Calculated properties

r2SCAN predicts that the (111) surface of Nb6IrAl (Pm-3) has an E$_{surf}$ of 2.48 J m-2.
r2SCAN+rVV10 predicts that the (101) surface of MgHgCd2Se4 (I-42m) has an E$_{surf}$ of 0.60 J m-2.
r2SCAN gives a (001)-oriented surface of Zr$_9$S$_2$ (P2$_1$/c, monoclinic) (remark: perhaps lowered by a distortion) an E$_{surf}$ of 1.48 J m-2.
r2SCAN+rVV10 gives a (100)-oriented surface of CdSn$_2$O$_5$ (C2/c, monoclinic) an E$_{surf}$ of 1.31 J m-2.